Simulation summary

crystal	space group	system	functional	volume [Å³ per atom]
K2OsO2Br3Cl	Fmm2	-	DFT-LDA	23.1
Cd4Hg3S6Se	R3m	P = 4 GPa	HSE06 hybrid DFT	24.6
CaIn2SnO6	R3	P = 12 GPa	HSE06 hybrid DFT	12.1
HfZr2TiO8	P-42m	+1% (100) biaxial strain	PET-OMat-S (machine-learned potential)	11.2
CaCo2Ge2	I4/mmm	-	PBEsol+U	15.7
rhombohedral perovskite BiAlO3	-	+2.4% (11-20) biaxial strain	r2SCAN+D3(BJ)-ATM	11.4
Pb2CdSn2S5	R-3m	-0.75% biaxial strain in the (0001) plane	r2SCAN meta-GGA	24.3
B3N2As	I-4m2	P = 5 GPa	DFT (PBEsol)	8.0